Computed values

r2SCAN+rVV10//rev-vdW-DF2 predicts that SiCl2I* → SiCl2* + I* on the Ni/Si-terminated NiSi(010) surface (lattice parameters b < a < c) (remark: the same calculation in rev-vdW-DF2 missed its lab check) has an activation barrier relative to the adsorbed reactant of 0.15 eV. binary-encounter-Bethe (BEB) theory on G0W0 levels//ωB97X-D3(BJ) gives gaseous Ge(SiMe3)Cl3 (name: trichloro(trimethylsilyl)germane) (remark: not checked against measurements) a total EI cross section (100 eV) of 25.0 Å², a total EI cross section (200 eV) of 19.1 Å², a total EI cross section (500 eV) of 10.8 Å² and a total EI cross section (1000 eV) of 6.48 Å². r2SCAN+rVV10 predicts that a free-standing fluorite (Fm-3m) CeO2(111) slab with 5 cation layers (O-to-N exchange at 3:2, 1× per face per 51 Å² cell) (remark: not checked against measurements; the k-mesh can miss a band edge) has an IP (average of both sides) of 5.30 eV, a depth of the conduction band minimum below the vacuum level, averaged over both faces of 3.50 eV and a theoretical E_gap (counting any surface states) of 1.81 eV. B3LYP-D4/C-PCM gives the second transition state in the aqueous cleavage of the Si-N bond of Si(OH)-NH at a corner of the cage Si4(NH)6, whose other corners bear H (a cluster model of silicon nitride) by H3PO4 (3 further explicit waters, etchant at 1 mol/L, associative path; at this point: H transfer) a d(Si–N) for the bond to the leaving group of 1.735 angstrom and a magnitude of the unstable-mode frequency of 784 1/cm. PBEsol gives the band of the O-H stretch of OH bonded to two Hf (2 modes per cell) at the reacting site before the step O-H* + MoO2Cl2 → O-MoO2Cl* + HCl on amorphous HfO2 slab bearing 6.7 OH per square nanometer of surface (in-plane cell area of 1.2 nm²) (remark: one small patch, and a learned potential made the glass) a ⟨d⟩ of the stretching bonds of 0.972 angstrom. r²SCAN predicts that an O vacancy with one H 2.4 Å away (charge 0; as H on metal; the missing O was bonded to 3 In and 1 Ga; the metals nearest to the vacant site are Ga at 1.6 Å, In at 2.3 Å, In at 2.5 Å, In at 3.6 Å and Ga at 3.8 Å) in amorphous 3:1:1 indium-gallium-zinc oxide (remark: not checked against measurements; a learned potential made the glass; it may ionize in a larger cell; this form is never the stable one in HSE06) has an rms EPR linewidth ΔB_rms (whole pattern, In, Ga and H hyperfine structure) of 142.4 mT, a residual In, Ga and H hyperfine-induced ESR width without the dominant nucleus (SD of the full spectrum about its centre) of 32.9 mT and a spin participation ratio (as a fraction of a cell of about 170 atoms) of 0.030. HSE06 on r2SCAN geometries gives InAlP2 (space group P-4m2) with 12.5% of the In atoms replaced by Zn (1.4×10²¹ cm⁻³) (ordered alloy, neutral dopants in a periodic supercell, undoped r2SCAN lattice parameters, without SOC) (remark: not checked against measurements) a Fermi energy below the valence band edge for jellium doping of the pure host to the same hole density of 0.317 eV. HSE06 gives N_O with added H near the a-Al2O3/a-InGa3Zn2O8 interface (6.3 Å deep in a-InGa3Zn2O8, measured from interface 1) (remark: one site in one model; includes a wider rearrangement of the stack; an unsure charge correction; the passivant doesn't stay bonded at the defect; not checked against measurements) an energy change on passivation, atoms exchanged with H2 molecules, Fermi level at midgap of amorphous InGa3Zn2O8 (negative if exothermic) of -1.81 eV. ωB97X-D3(BJ) gives the gas-phase protolysis Pt(CH3)Cl(CO)2 + HCl → PtCl2(CO)2 + CH4 a ΔS_rxn at 298 K and 1 bar of -16.0 J/(mol K) and a zero-point vibrational energy contribution to the heat of reaction of 6.9 kJ/mol. r2SCAN ΔSCF on r2SCAN+rVV10 geometries predicts that an O atom (in C2H3O2; bonded to C, and to 2 La of the surface; accepting an H bond from O) of the adsorbed product of the step OH* + AcOH → OAc* + H2O on hydroxylated hexagonal La2O3(0001) (10.0 OH/nm²) (θ = 0.83 nm⁻²) (remark: its lab check passed, but had no case like this; one of several forms of this termination; the surface is metastable, as it has a lower form; the substrate's O line converged slowly; the product may have lower forms; a little less sure, as it converged slowly) has a ΔEB(O 1s) relative to the substrate line of 3.56 eV and a core-hole screening contribution to the O 1s BE shift relative to the substrate signal of 1.40 eV. PBEsol predicts that Nb randomly substituted for Cu in Cu (copper) [Fm-3m] (12.0 for every 100 atomic sites of the perfect crystal) has a mass density of 9.11 g/cc and a (V − V_perfect)/V_perfect at equal number of lattice sites (uncertainty ≥ 0.5 pp) of 8.5 %. PBEsol ΔSCF on r2SCAN+rVV10 geometries predicts that an F atom (in C5HF6O2; bonded to C; one of 6 alike) of reacted hexafluoroacetylacetone (enol) (split into C5HF6O2 (on Sn) and H (on O)) on bare rutile SnO2(110) (coverage 0.78 per nm²) (remark: its lab check passed, but had no case like this; other products may be lower) has an EB(F 1s) (adsorbate-free surface E_vac = 0, calibrated to one experimental line) of 693.55 eV. r2SCAN+rVV10//rev-vdW-DF2 gives surface-bound Al(CH3CH(CH2)CH3)2(Me-amd) on RhAl(110) terminated by both aluminum and rhodium atoms (Me-amd: N,N'-dimethylacetamidinate) (remark: the same calculation in rev-vdW-DF2 missed its lab check on binding energies) a harmonic-oscillator adsorption free energy at 10 Pa, 300 °C of -0.29 eV and a harmonic-oscillator adsorption free energy at 10 Pa, 400 °C of 0.06 eV. r²SCAN predicts that N on S's site next to interstitial H in 2H-WS2 [P63/mmc] (2H polytype, at the measured lattice, charge 0, C3v symmetry, local vibrational mode: the 4th highest of 4, 2-fold degenerate) has a proportion of the vibrational mode's kinetic energy localised on the nitrogen of the defect of 0.84 and a proportion of the vibrational mode's kinetic energy localised on the hydrogen of the defect of 0.11. HSE06 ΔSCF on r2SCAN geometries predicts that a Ga atom (neighbours O at 1.92, 1.93, 1.98 and 2.06 Å; H at 1.66 Å; nearest metal Zn at 2.88 Å; 1.66 Å from the defect) at an O vacancy holding one H (charge +1; as H on metal; the missing O was bonded to 1 In, 1 Ga and 1 Zn; nearest metals Zn at 2.0 Å, Ga at 2.0 Å, In at 2.9 Å, Ga at 3.1 Å and Ga at 3.2 Å) in amorphous 1:2:1 indium-gallium-zinc oxide (remark: not checked against measurements; a learned potential made the glass; without the cell's charged background, about 0.2 eV higher per unit of positive charge) has a Ga 2p XPS binding energy shift vs. the mean over Ga atoms in the defect-free film of 0.40 eV. PBEsol gives the band of the C-C stretch of CH3 bonded to C (mixed with the rock of CH3 bonded to C; skeletal bend at S bonded to C and three Co; one mode per cell) at the reacting site after the step EtSH → SEt* + H* (EtSH dissociates at a bond to H) on pristine Co(0001) slab (in-plane cell area of 0.8 nm²) (remark: not checked against measurements; the product may have lower forms) an integrated IR absorption intensity per cell, polarised along the surface normal of 0.5 km/mol. rev-vdW-DF2 gives Ge adatom on a freestanding h-BN monolayer (remark: the conduction band edge is a weakly bound state; such values missed their lab check) an Ec − ε(+2/+1) of 6.24 eV, an Ec − ε(+1/0) of 3.78 eV and an Ec − ε(0/-1) of 0.19 eV. r2SCAN+rVV10 gives an O vacancy near the interface of amorphous HfO2 on amorphous SiO2 (model 2) (2.6 Å into the amorphous HfO2 from interface 1, total charge 0, reaction: the O vacancy + H2 → 2 H on its cations) (remark: one path at one site in one model; the products have a lower arrangement; not checked against measurements) a FS energy referenced to the separated reactants, neutral site and gas-phase H2 of -1.30 eV. PBEsol ΔSCF on HSE06+D3(BJ) geometries gives an O atom (bonded to 2 Hf at 1.92 to 1.96 Å with an angle of 137°; 4.7 Å from the defect's centre; 6.5 Å into the amorphous HfO2 from the other interface) at an O vacancy (charge 0; 5.1 Å into the amorphous HfO2 from the interface) in a stack of amorphous HfO2 on monolayer MoS2 (remark: atoms' shifts narrowly missed their lab check; one small model of the interface) an O 1s BE shift (reference: mean peak position inside the amorphous HfO2, defect absent) of -0.50 eV, an O 1s binding energy shift due to initial-state effects, relative to the line averaged over the interior of the amorphous HfO2 before the defect is introduced of -0.43 eV and a final-state contribution to the O 1s core-level shift relative to the mean line inside defect-free amorphous HfO2 of -0.07 eV. r2SCAN+rVV10 with HSE06 band edges predicts that a K interstitial defect (K_i) in rhombohedral bismuth(III) telluride (remark: a lower state may be missing; this method missed its lab check) has a maximum stable charge state of 1 e and a lowest value of q among the stable charge states of 0.00 e. transition-state theory with Eckart tunneling on ωB97M-V//ωB97X-D3(BJ) gives WBr5 + SiH2Cl2 → WBr4Cl + SiH2BrCl (gas-phase ligand exchange) (remark: not checked against measurements; strong spin-orbit coupling is left out) a common logarithm of the limiting high-pressure reaction probability per collision at 100 °C of -15.6, a common logarithm of the limiting high-pressure reaction probability per collision at 200 °C of -13.6, a common logarithm of the limiting high-pressure reaction probability per collision at 300 °C of -12.3 and a common logarithm of the limiting high-pressure reaction probability per collision at 400 °C of -11.4. r2SCAN+rVV10 predicts that the ligand transfer F* + SiCl3(CH3) → Cl* + SiFCl2(CH3), which hands Cl to a top Zn atom (originally bonded to 5 F) on ZnF2(110) (1.65 nm² cell) (remark: not checked against measurements) has a ΔE_ads before reaction (negative if bound) of -1.04 eV, a ΔE_rxn (separated reactants → separated products) of -0.78 eV, an E(adsorbed products) − E(separated reactants) of -1.29 eV and an E_des of the gaseous product of 0.52 eV. HSE06 (partly with r2SCAN force constants) + T-matrix and Boltzmann transport predicts that an Au-for-In substitution (Au_In) in c-indium(III) oxide (In site with S6 symmetry, neutral charge state, defect concentration 1 × 10²⁰ cm⁻³) (remark: the same calculation in r2SCAN missed its lab check) has a κL at 200 K of 18.2 W/(m·K), a κL at 400 K of 8.53 W/(m·K) and a κL at 600 K of 5.87 W/(m·K). r2SCAN+rVV10 predicts that the etch step (*Ge)2GeF2 + H2O(g) → (*Ge)GeF2(OH) + *GeH (H2O breaking the Ge-Ge back bond; once the site has reacted with 1 HF) on H-covered Ge(111) with one adatom bound to each topmost Ge (simulation cell of 1.25 nm²) has a final-state length of the newly formed Ge–O bond of 1.78 angstrom and a final-state length of the newly formed Ge–H bond of 1.52 angstrom.